Zr7Pb3C4H4 (space group P-3m1) was studied in DFT (PBEsol), where its ΔEf equals -0.75 eV atom⁻¹.

NaCu₆Rh₉O₁₈ (space group P31m, trigonal) (compare: mixture) was studied in LDA against the same mixture relaxed again, where its LDA energy relative to the mixture of competing phases equals 34 meV per atom.

Within r2SCAN+rVV10, the (112̄0) ZrNiGe surface (space group P6̄2m, hexagonal) (non-spin-polarized) is found to have a surface energy σ of 2.28 J/m2.

Within r2SCAN meta-GGA, Ni2ZnGe (space group Fm-3m) is found to have a volume of 11.8 Å3/atom.

Within r2SCAN meta-GGA, the (011̄2) Mg₁₅AlTe₈Se₈ surface (space group R3m, rhombohedral) is found to have a surface energy σ of 0.42 J/m2.

Within a learned potential, on a structure that the potential relaxed and DFT didn't, Nd₇Ni₆In₂Sn (space group Amm2, orthorhombic) is found to have a MLIP-relaxed volume (no DFT relaxation) of 22.05 Å3/atom, a ΔEf with both energy and relaxation from an ML potential instead of DFT of -0.492 eV atom⁻¹ and a MLIP energy above competing phases (MLIP-relaxed structure, no DFT relaxation) of 31 meV per atom.

Within r2SCAN+rVV10, the (100) Cs₄ZnSe₃ surface (space group P2₁3, cubic) is found to have a surface energy σ of 0.32 J/m2.

Within r2SCAN+rVV10, AlAsO₄ (space group I4₁md, tetragonal) is found to have an effective mass of electrons of 0.36 m₀.